Computed values

Al$_{19}$Pt$_8$Y$_3$ (space group P6$_3$/mmc) by r2SCAN -> net magnetization 0.00 μB/atom
orthorhombic perovskite silver metaniobate (space group Pbcm) by r2SCAN -> net magnetization 0.00 μB/atom
calcite-type chromium orthoborate by r2SCAN -> net magnetization 0.00 μB/atom
Hf$_3$Ti$_3$BBi$_2$ (space group P$\bar{6}$2m) by r2SCAN -> net magnetization 0.00 μB/atom
VTi$_8$B$_{18}$ (space group P6/mmm) by PBEsol -> net magnetization 0.00 μB/atom
LiZn2GaO4 (space group I-4) by HSE06 -> net magnetization 0.00 μB/atom
WRe (space group P42/mmc) by r2SCAN -> net magnetization 0.00 μB/atom
GeSeS (space group Pmmn) by r2SCAN -> net magnetization 0.00 μB/atom